Simulation summary

Cu2GaAsSe4 in I-42m by r²SCAN => average electron effective mass 0.52 m_0